Q: What does r²SCAN+rVV10 with HSE06 band edges give for the Y(0001)/InSe monolayer contact (remark: the sheet didn't stay whole; this method failed a lab check: a barrier's change between two contacts, against spectra)?
A: The electron barrier is 0.88 eV and the hole barrier is 1.532 eV.

Q: What does r²SCAN+rVV10 with HSE06 band edges give for SnO(001) covered by Bi₃Se₄(0001) (remark: this method failed a lab check: a barrier's change between two metals on one substrate)?
A: The electron barrier is 0.09 eV and the hole barrier is 0.15 eV.

Task: estimate the r²SCAN with HSE06 band edges result for the ZrSi/Si(111) contact, with interfacial Te (remark: this method failed its lab check).
Answer: electron barrier 0.04 eV and hole barrier 1.08 eV

Task: estimate the r²SCAN with hybrid band edges result for the Si₀.₇Ca₀.₃O₁.₀₃N₀.₄₄/GaN interface (remark: a learned potential made the glass; this method failed a lab check: barrier for electrons).
Answer: electron barrier 2.752 eV

Task: estimate the r²SCAN+rVV10 with HSE06 band edges result for Er₂O₂Se(0001) covered by PtCoO₂(0001) (remark: this method failed a lab check: a barrier's change between two metals on one substrate; 4f levels left out).
Answer: electron barrier 2.24 eV and hole barrier 0.73 eV

Task: estimate the r²SCAN with HSE06 band edges result for NiGe on Cd2SeTe(001) (remark: this method failed a lab check: a barrier's change between two contacts on one III–V crystal; this method failed a lab check: a barrier's change between two nitrides or other such compounds on Si or Ge).
Answer: electron barrier 0.12 eV and hole barrier 0.97 eV

Q: What does r²SCAN with HSE06 band edges give for the Mo₃Si/Si(100) contact, with interfacial B (remark: this method failed its lab check)?
A: The electron barrier is 0.53 eV and the hole barrier is 0.59 eV.

Task: estimate the r²SCAN+rVV10 with HSE06 band edges result for hexagonal ZnS(101̄0) [4H polytype] covered by TiGe₂(111) (remark: this method failed a lab check: a barrier's change between two metals on one substrate).
Answer: electron barrier 1.91 eV and hole barrier 1.53 eV

Q: What does r2SCAN give for NiGe(001)/Ge(001) interface with C substituted for Ge (impurity sheet density 1.03×10¹⁴ cm⁻²) (remark: another sort of site lies lower; the Fermi level reaches a band edge; an idealized interface; this method failed its lab check)?
A: The electron barrier is 0.32 eV and the hole barrier is 0.03 eV.

Q: What does r²SCAN with HSE06 band edges give for the YPt₃/InAlP₂(001) contact (remark: this method failed its lab check)?
A: The electron barrier is 0.94 eV and the hole barrier is 1.29 eV.

Q: What does r²SCAN+rVV10 with HSE06 band edges give for AlSb(110) covered by MoGe₂(001) (remark: this method failed a lab check: a barrier's change between two metals on one substrate)?
A: The electron barrier is 0.83 eV and the hole barrier is 0.72 eV.

Q: What does r²SCAN+rVV10 with HSE06 band edges give for ZnSiAs₂(110) covered by Re(101̄1) (remark: this method failed a lab check: a barrier's change between two metals on one substrate)?
A: The electron barrier is 0.83 eV and the hole barrier is 0.86 eV.

Q: What does r²SCAN with HSE06 band edges give for LaSe on ZnO(0001) (remark: this method failed its lab check)?
A: The electron barrier is -0.91 eV and the hole barrier is 3.41 eV.

Task: estimate the r²SCAN with HSE06 band edges result for the Ti₂AlC/ZnO(0001̄) contact (remark: this method failed its lab check).
Answer: electron barrier -1.08 eV and hole barrier 3.58 eV

Task: estimate the r²SCAN+rVV10 with HSE06 band edges result for RbLuSe₂(0001) covered by CrSb(0001) (remark: this method failed a lab check: a barrier's change between two metals on one substrate).
Answer: electron barrier 2.67 eV and hole barrier -0.01 eV

Q: What does r²SCAN+rVV10 with HSE06 band edges give for Bi₂MgO₆(110) covered by RhTe(101̄0) (remark: this method failed a lab check: a barrier's change between two metals on one substrate)?
A: The electron barrier is -0.79 eV and the hole barrier is 1.86 eV.

Task: estimate the r²SCAN+rVV10 with HSE06 band edges result for Pt(111) bonded to BaO(110).
Answer: electron barrier 1.45 eV

Task: estimate the r²SCAN+rVV10 with HSE06 band edges result for Im-3m Cr(110) on Pca21 HfO2(110) (remark: this method failed a lab check: a barrier's change between two metals on one substrate).
Answer: electron barrier 1.59 eV and hole barrier 4.45 eV

Task: estimate the r²SCAN with HSE06 band edges result for CoAl on AlGaN2(0001) (remark: this method failed its lab check).
Answer: electron barrier 1.59 eV and hole barrier 2.59 eV

Task: estimate the r²SCAN with HSE06 band edges result for the Mo₅Si₃/Si(111) contact, with interfacial Pt (remark: this method failed its lab check).
Answer: electron barrier 0.63 eV and hole barrier 0.49 eV

Q: What does r²SCAN with HSE06 band edges give for Sb on BeTe(001) (remark: this method failed a lab check: a barrier's change between two contacts on one III–V crystal; this method failed a lab check: a barrier's change between two nitrides or other such compounds on Si or Ge)?
A: The electron barrier is 1.96 eV and the hole barrier is 0.45 eV.

Task: estimate the r²SCAN+rVV10 with HSE06 band edges result for GaPO₄(101̄0) covered by Hf₃AlN(001) (remark: this method failed a lab check: a barrier's change between two metals on one substrate).
Answer: electron barrier 0.53 eV and hole barrier 6.19 eV

Q: What does r²SCAN+rVV10 with HSE06 band edges give for the PtTe/TiS₃ monolayer contact (remark: this method failed a lab check: a barrier's change between two contacts, against spectra)?
A: The electron barrier is 0.353 eV and the hole barrier is 0.762 eV.

Q: What does r2SCAN give for NiSi(101)/Si(111) interface with Se substituted for Si (impurity sheet density 1.95×10¹⁴ cm⁻²) (remark: an idealized interface; this method failed its lab check)?
A: The electron barrier is 0.26 eV and the hole barrier is 0.52 eV.

Q: What does r²SCAN+rVV10 with HSE06 band edges give for Rb₂PtCl₆(110) covered by V₂C(110) (remark: this method failed a lab check: a barrier's change between two metals on one substrate)?
A: The electron barrier is 0.37 eV and the hole barrier is 2.64 eV.

Q: What does r²SCAN with HSE06 band edges give for the CaAl₂/4H-SiC(0001̄) contact (remark: this method failed its lab check)?
A: The electron barrier is 1.47 eV and the hole barrier is 1.67 eV.

Task: estimate the r²SCAN+rVV10 with HSE06 band edges result for Pd(111) bonded to Zr-terminated SrZrO₃(010).
Answer: electron barrier 2.57 eV

Task: estimate the r²SCAN with HSE06 band edges result for the TaSi₂/Si(100) contact, with interfacial S (remark: this method failed its lab check).
Answer: electron barrier 0.53 eV and hole barrier 0.58 eV

Task: estimate the r²SCAN with HSE06 band edges result for the Na/diamond(100) contact (remark: this method failed its lab check).
Answer: electron barrier 3.90 eV and hole barrier 1.39 eV

Q: What does r²SCAN+rVV10 with HSE06 band edges give for Imm2 Cu2SnTe3(101) on P-3m1 Rb2PtC2(10-10) (remark: this method failed a lab check: a barrier's change between two metals on one substrate)?
A: The electron barrier is 1.35 eV and the hole barrier is 0.14 eV.

Q: What does r²SCAN with HSE06 band edges give for Sc on BAs(001) (remark: this method failed a lab check: a barrier's change between two contacts on one III–V crystal; this method failed a lab check: a barrier's change between two nitrides or other such compounds on Si or Ge)?
A: The electron barrier is 0.75 eV and the hole barrier is 1.01 eV.

Task: estimate the r²SCAN with HSE06 band edges result for RuAl on 6H-SiC(000-1) (remark: this method failed its lab check).
Answer: electron barrier 2.05 eV and hole barrier 0.86 eV